Computed values

| crystal | symmetry | case | functional | mean hole mass in HSE06 [mₑ] |
|---|---|---|---|---|
| MgBeTe2 | Pna21 | carriers: holes | HSE06 with spin-orbit coupling where it matters, averaged at 300 K, over all directions | 0.63 |
| Mg3In2AlP3Se2S | Pmc21 | - | HSE06 with spin-orbit coupling where it matters, averaged at 300 K, over all directions | 0.55 |
| CdSiN2 | Pna21 | carriers: holes | HSE06 with spin-orbit coupling where it matters, averaged at 300 K | 1.07 |
| ordered Ga0.75Al0.25N | Amm2 | - | HSE06 with spin-orbit coupling where it matters, averaged at 300 K, over all directions | 0.93 |
| AgZn2AlSe3S | Cm | carriers: holes | HSE06 with spin-orbit coupling where it matters, averaged at 300 K, over all directions | 0.85 |
| Mg5Zn2AlSbTe7 | Pmm2 | carriers: holes | HSE06 with spin-orbit coupling where it matters, averaged at 300 K, over all directions | 0.44 |
| MgAs2 | I4122 | - | HSE06 with spin-orbit coupling where it matters, averaged at 300 K, over all directions | 0.41 |
| Al2BiAs | I-42d | - | HSE06 with spin-orbit coupling where it matters, averaged at 300 K, over all directions | 0.43 |
| BaAgCuGeS4 | C2 | carriers: holes | HSE06 with spin-orbit coupling where it matters, averaged at 300 K, over all directions | 0.63 |
| Ba3PO2N2H | C2/c | carriers: holes | HSE06 with spin-orbit coupling where it matters, averaged at 300 K, over all directions | 2.59 |
| Cd2BeTe3 | Cc | - | HSE06 with spin-orbit coupling where it matters, averaged at 300 K, over all directions | 0.52 |
| ordered In0.5Al0.5Se | C2/c | carriers: holes | HSE06 with spin-orbit coupling where it matters, averaged at 300 K, over all directions | 0.42 |